{"formula": "wurtzite cadmium sulfide(112̄0) surface", "case": "thickness t = 12.6 Å", "xc": "DFT-LDA", "E_surf [J/m²]": 0.5}
{"formula": "LiCaN(010) surface", "sg": "#62", "case": "thickness t = 7.3 Å", "xc": "PBEsol+D3", "remark": "doubtful: it includes the strain energy of another functional's geometry", "E_surf [J/m²]": 1.3}
{"formula": "Fe₂CoNi(110) surface", "sg": "#123", "case": "thickness t = 6.1 Å", "xc": "WC", "remark": "doubtful: it includes the strain energy of another functional's geometry", "E_surf [J/m²]": 2.5}
{"formula": "HfNb3N4", "sg": "Imm2", "case": "(100) surface, 7.5 Å film", "xc": "r2SCAN meta-GGA", "remark": "doubtful: it includes the strain energy of another functional's geometry", "E_surf [J/m²]": 2.7}
{"formula": "MoFe", "sg": "Cmme", "case": "(010) surface, 6.3 Å film", "xc": "PET-OMat-S (machine-learned potential)", "E_surf [J/m²]": 2.5}
{"formula": "L10 CoPt", "sg": "P4/mmm", "case": "(110) surface, 9.5 Å film", "xc": "rVV10", "remark": "doubtful: it includes the strain energy of another functional's geometry", "E_surf [J/m²]": 2.3}
{"formula": "Nb", "sg": "Im-3m", "case": "(001) surface, 14.7 Å film", "xc": "MS2", "remark": "doubtful: it includes the strain energy of another functional's geometry", "E_surf [J/m²]": 2.7, "experiment": "Nb (Im-3m): mean surface energy = 2.1 J/m² (high temperature, printed temperature unit doubtful)"}
{"formula": "PtCo₂Si₆(001) surface", "sg": "#71", "case": "thickness t = 17.3 Å", "xc": "vdW-DF-cx", "remark": "doubtful: it includes the strain energy of another functional's geometry", "E_surf [J/m²]": 2.1}